DFT results

When a vacancy–Mg defect pair (V_{O}–Mg_{Ti}) in rutile TiO2 (space group P42/mnm) (charge +1, spin 1/2, about C1 symmetry, nucleus: Ti with 6 O at 1.87 to 2.10 Å, 4.54 Å from the atom with the most spin, mean of 2 alike) is calculated with r2SCAN on HSE06 geometries (remark: this charge is never the stable one), the ⁴⁷Ti quadrupolar coupling constant is -19.1 MHz and the site spin magnetisation (Voronoi-cell integration) is 0.000 electrons.